amorphous oxide of In and Zn in the atomic ratio 1:3, Zn atom (bonded to 4 O; 2.83 Å from the defect) at interstitial H (charge -1; as a hydroxyl; nearest metals In at 2.4 Å, In at 2.5 Å, Zn at 2.6 Å, Zn at 2.8 Å and In at 3.0 Å) by DFT (r2SCAN) (remark: not checked against measurements; a learned potential made the glass; it may ionize in a larger cell; metals trap two of the electrons, and in HSE06 such forms are almost never as stable as charge +1; without the cell's charged background, about 0.2 eV higher per unit of positive charge; with the core hole its sign may differ) => initial-state contribution to the Zn 1s binding energy shift from the average over Zn atoms in the defect-free film -0.05 eV, initial-state Zn 1s core-level binding energy shift relative to the same atom in the defect-free structure -0.17 eV
amorphous Ga-Zn oxide (Ga:Zn = 5:1), O atom (bonded to 2 Ga; to 3 Ga without the defect; 3.70 Å from the defect) at interstitial H (charge -1; as a hydroxyl; nearest metals Ga at 2.4 Å, Ga at 2.5 Å, Ga at 2.5 Å, Ga at 2.6 Å and Zn at 2.6 Å) by DFT (r2SCAN) (remark: not checked against measurements; a learned potential made the glass; metals trap two of the electrons; includes a lasting rearrangement of the glass; without the cell's charged background, about 0.2 eV higher per unit of positive charge; with the core hole its sign may differ) => initial-state contribution to the O 1s binding energy shift from the average over O atoms in the defect-free film -0.73 eV, initial-state O 1s core-level binding energy shift relative to the same atom in the defect-free structure -0.43 eV
Co(CH2CHCH)(CO)3(a) → Co(CO)3(a) + CH2CHCH(a), CoSi2(110), Co/Si termination by RPBE//rev-vdW-DF2 (remark: further bonds break past the saddle) => transition-state energy relative to the adsorbed reactant 0.17 eV
amorphous oxide of Ga and Zn in the atomic ratio 1:1, Zn atom (bonded to 6 O; 3.73 Å from the defect) at an O vacancy holding one H (charge -1; as H on metal; the missing O was bonded to 2 Ga and 2 Zn; nearest metals Ga at 1.1 Å, Ga at 1.7 Å, Zn at 2.3 Å, Zn at 2.4 Å and Zn at 3.5 Å) by DFT (r2SCAN) (remark: not checked against measurements; a learned potential made the glass; metals trap two of the electrons; without the cell's charged background, about 0.2 eV higher per unit of positive charge; with the core hole its sign may differ) => initial-state contribution to the Zn 1s binding energy shift from the average over Zn atoms in the defect-free film -0.51 eV, initial-state Zn 1s core-level binding energy shift relative to the same atom in the defect-free structure 0.12 eV
(-111) facet of monoclinic HfO2 with an added HF loading of 0.8 per nm² on the formerly bare surface, recoil ejection of HfF from the surface, kick along the outward normal to the group HfF as a whole with ligands that it shared with its neighbours, which has 6 Hf-O and 1 F-Hf bonds to the surface and whose Hf lies 1.71 Å below the highest atom, 1.31 nm² cell at 0 K, one trajectory after a recoil of 16.88 eV by r2SCAN molecular dynamics (remark: may be off, as the trajectory didn't conserve energy well) => rise in potential energy 162.01 fs into the simulation 11.06 eV, rise in potential energy 229.96 fs into the simulation 12.10 eV, rise in potential energy 333.13 fs into the simulation 13.03 eV
reaction Rh(cod)(Cp)* → Rh(Cp)* + cod* on Rh(211) precovered with 11.2 H per nm², 1.78 nm² cell, cod: 1,5-cyclooctadiene by optB88-vdW//rev-vdW-DF2 (remark: the same calculation in rev-vdW-DF2 missed its lab check on clean surfaces' barriers; an adsorbate's ring lies on the surface, and has nearly left its metal; DFT didn't follow the whole path) => transition-state energy relative to the adsorbed reactant 1.93 eV
amorphous phase of In-Ga-Zn-O with 1:1:4 cation stoichiometry, O atom (bonded to 1 In and 2 Ga; 3.86 Å from the defect) at interstitial H (charge +1; as a hydroxyl; nearest metals Zn at 2.3 Å, Ga at 2.4 Å, Zn at 2.5 Å, Ga at 2.6 Å and Zn at 3.1 Å) by HSE06 on r2SCAN geometries (remark: such values missed their lab check; a learned potential made the glass; includes a lasting rearrangement of the glass) => nuclear quadrupole coupling constant C_Q of ¹⁷O 4.82 MHz
amorphous Ga-Zn oxide (Ga:Zn = 2:1), O atom (bonded to 2 Ga and 1 Zn; 2.79 Å from the defect) at an O vacancy holding one H (charge +1; as H on metal; the missing O was bonded to 2 Ga and 1 Zn; nearest metals Ga at 1.7 Å, Zn at 1.8 Å, Ga at 3.0 Å, Zn at 3.3 Å and Ga at 3.5 Å) by LAK on r2SCAN geometries (remark: such values missed their lab check; a learned potential made the glass) => nuclear quadrupole coupling constant C_Q of ¹⁷O 4.99 MHz
amorphous phase of In-Ga-Zn-O with 1:4:1 cation stoichiometry, In atom (bonded to 5 O; 2.76 Å from the defect) at interstitial H (charge -1; as a hydroxyl; nearest metals In at 2.4 Å, Ga at 2.5 Å, Ga at 2.7 Å, In at 2.8 Å and In at 2.8 Å) by LAK on r2SCAN geometries (remark: such values missed their lab check, which had only other elements; a learned potential made the glass; metals trap two of the electrons, and in HSE06 such forms are almost never as stable as charge +1; includes a lasting rearrangement of the glass) => quadrupole coupling constant C_Q of ¹¹⁵In -180 MHz
Si2H6 on Si-terminated tetragonal WSi2(112) with 16.9 preadsorbed F atoms per nm², 1.24 nm² cell by r2SCAN+rVV10//rev-vdW-DF2 (remark: the same calculation in rev-vdW-DF2 missed its lab check on clean surfaces; the surface itself rearranges; the layer rearranges into a lower form than its reference; the layer has a lower arrangement that the search missed; may include a further rebuilding of the surface) => E_ads (negative if bound) -0.34 eV, change in E_ads with respect to the pristine surface (positive = less strongly bound) 0.04 eV
4H-SiC [P63mc], Mg on Si's site next to interstitial F, on the quasi-cubic site of Si, net spin 2 μB at charge +1 and 1 μB at charge 0 by DFT (r2SCAN) (remark: the spin is unsure; such barriers missed their lab check, and real ones can be far lower) => height of the crossing point above the initial-state minimum in the configuration coordinate diagram, hole capture at q = 0 0.00 eV, hole capture barrier from Marcus theory (initial charge state 0) 0.00 eV
α-cristobalite SiO2(101) with 4.9 Si-H per nm², etch step (*O)3SiH + H2O(g) → (*O)2SiH(OH) + *OH (H2O breaking the Si-O back bond), 1.63 nm² cell by RPBE//r2SCAN+rVV10 (remark: r2SCAN+rVV10 missed its lab check on barriers) => activation barrier relative to the adsorbed reactants 1.47 eV, energy of the transition state with respect to the infinitely separated reactants 1.56 eV, reverse barrier height 0.58 eV, ΔE‡_overall (maximum of Ej − Ei with state j after state i) 1.56 eV
hexagonal GaN, scandium on the gallium site paired with a missing nitrogen atom, in its lowest form at each charge by hybrid DFT (HSE06) (remark: not checked against measurements) => (0/+) donor level above the valence band 2.69 eV, shift per unit pressure of the (+1/0) defect level measured from the valence band edge, ET − EV -4 meV/GPa, pressure coefficient of the (+1/0) transition level relative to the conduction band, as depth below the CBM 42 meV/GPa
thermal ALD of Ru on Ru(0001) using Ru3(CO)12 and HCHO, doses: 10 Pa for 2 s then 100 Pa for 10 s, with 5 s purges by a mean-field microkinetic model on optB88-vdW//rev-vdW-DF2 (worse than guessing on published processes) (remark: this model missed its lab check; the model has no sink for the precursor's carbon, so any that stays limits growth; unlimited, CVD-like growth from an endless supply of gas, with solid C favoured; not yet steady) => net Ru deposition per ALD cycle at 200 °C 1900 atoms/nm², net Ru deposition per ALD cycle at 300 °C 62 atoms/nm², net Ru deposition per ALD cycle at 400 °C 730 atoms/nm²
bare Mo(110), surface Mo atom (bonded to 10 Mo, and to 2 C of the adsorbate; level with the adsorbate-free surface's top heavy atom) beside intact adsorbed (2,4-dimethylpentadienyl)(ethylcyclopentadienyl)ruthenium, coverage 0.89 per nm² by r2SCAN ΔSCF on r2SCAN+rVV10 geometries (remark: its lab check passed, but had no case like this; partly dissociated, with a bond stretched by over 18%) => Mo 3d5/2 core-level binding energy (CLBE, Fermi-level reference, aligned to one measured peak) 227.60 eV, EB(Mo 3d5/2) − EB(substrate Mo 3d5/2) -0.29 eV, Mo 3d5/2 initial-state shift vs. the substrate line -0.29 eV, Mo 3d5/2 core-level shift from the substrate line (final-state part only) 0.00 eV
cluster of 3 Zn atoms on adsorbate-free tetragonal W2N(001) isostructural with β-Mo2N, lowest flat-lying form by DFT (PBEsol) (remark: the surface is metastable, as it has a lower form) => minimum Zn–Zn distance within the cluster 2.78 Å, shortest adsorbate–N(surface) distance 2.11 Å, net Bader charge of the cluster -0.14 e, ms of the cluster (Hirshfeld, net) 0.0 μ_B, adhesion energy relative to the free cluster frozen in its supported geometry (positive = bound) 5.44 eV